DFT results

[transition-state theory on HSE06-D3(BJ)//r2SCAN+rVV10] hydroxylated (101) face of α-cristobalite (SiO2) bearing 4.9 Q³ silanols per nm², etch step (*NH)Si(CH3)3 + H2O(g) → *NH2 + Si(CH3)3(OH)(g) (H2O breaking the last Si-N back bond), lateral cell size: 1.63 nm² (remark: r2SCAN+rVV10 missed its lab check on barriers; a lower path may exist): base-10 logarithm of the reaction rate in s⁻¹ per unoccupied site, starting from the gaseous reactant at 1 Torr and 250 °C = -6.2, base-10 logarithm of the reaction rate in s⁻¹ per unoccupied site, starting from the gaseous reactant at 1 Torr and 600 °C = -3.4, log10 of the elementary-step rate constant in s⁻¹ from the adsorbed state at T = 25 °C = -11.4, log10 of the elementary-step rate constant in s⁻¹ from the adsorbed state at T = 250 °C = -1.8, log10 of the elementary-step rate constant in s⁻¹ from the adsorbed state at T = 600 °C = 3.3